First-principles data

La1 O12 Y7 [C2/c, no. 15], Zr-for-Y substitution, Wyckoff position 4b at (0, 0.5, 0), most favourable chemical potential limit for the defect | r2SCAN with HSE06 band edges (remark: further charges may be stable) | formation energy with Fermi level at valence band top (charge +1): -4.00 eV | formation energy with Fermi level at valence band top (charge -1): 6.28 eV
Mg3ZnO4 [P-43m], O vacancy | HSE06 (remark: further charges may be stable) | transition level above valence band (+2/+1): 2.08 eV | transition level below conduction band (+2/+1): 2.37 eV | transition level above valence band (+1/0): 2.68 eV | transition level below conduction band (+1/0): 1.77 eV
2H-molybdenum disulfide [P6₃/mmc, no. 194], Cr-for-Mo substitution | r2SCAN+rVV10 with HSE06 band edges | unpaired electrons (charge 0): 0.00 | unpaired electrons (charge -1): 1
cubic magnesium phosphide, (211) face, top layer half a layer of Mg₂P₂, then MgP, from the bulk band edges | HSE06 | electron affinity: 3.61 eV
Co1 Nb4 S8 [P6₃/mmc, no. 194], (0001) face, top layer Co, then 4 S | r2SCAN | work function: 4.00 eV
O12 Te1 Y6 [R3̄, no. 148], Dy-for-Y substitution, in the growth environment that most promotes this defect | r2SCAN with HSE06 band edges (remark: further charges may be stable) | formation energy with Fermi level at valence band top (charge 0): 0.07 eV
Sr2YRuO6 [P21/c], (10-1) surface, ending in O over O and O | r2SCAN | outer atoms move out from slab middle (O): -0.34 Å
Ba3Sc2O7 [I4/mmm], (103) surface, ending in O over ScO | r2SCAN | work function: 5.33 eV
Ca1 Ge4 O9 [C2, no. 5], (001) face, top layer O, then GeO₂ and Ge, from the bulk band edges | HSE06 | ionization energy: 9.36 eV
AlGeP [P3m1], O on P's site, site 1c at 2/3 1/3 0.41 | r2SCAN with HSE06 band edges | emission width at 300 K (electron capture at charge 0): 0.33 eV
As1 Ba1 F1 Mg1 [P4/nmm, no. 129], O-for-F substitution, in the growth environment that most promotes this defect | r2SCAN with HSE06 band edges | formation energy with Fermi level at valence band top (charge 0): 2.42 eV | formation energy with Fermi level at valence band top (charge -1): 2.51 eV
w-aluminum nitride, O-for-N substitution paired with a Zr-for-Al substitution | r2SCAN | lowest energy found relative to the nearest pair (charge +2, 3.08 Å apart): 0.17 eV | lowest energy found relative to the nearest pair (charge +2, 3.64 Å apart): -0.10 eV | lowest energy found relative to the nearest pair (charge +2, 4.37 Å apart): -0.16 eV
cubic cadmium telluride, Ag-for-Cd substitution paired with a Te-site vacancy | HSE06 (remark: shallow levels aren't counted) | highest stable charge: 1 e | lowest stable charge: -1 e
calcium scandate [Cmcm, no. 63], Sc-on-Ca antisite defect, in the growth environment that most promotes this defect | r2SCAN with HSE06 band edges | formation energy with Fermi level at valence band top (charge +1): -3.86 eV | formation energy with Fermi level at valence band top (charge 0): 0.60 eV
Nb3 Pb1 S6 [P6₃/mcm, no. 193], neutral Pb-site vacancy, lead chemical potential at its upper limit | r2SCAN | unrelaxed formation energy: 1.50 eV | change of net moment: 0.0 μB
Po4 Rb1 Sb2 [P1̄, no. 2] | r2SCAN+rVV10 | energy above hull: 18 meV/atom | cohesive energy: 2.59 eV/atom | density: 7.27 g/cm³ | formation energy with spin-orbit coupling: -0.235 eV/atom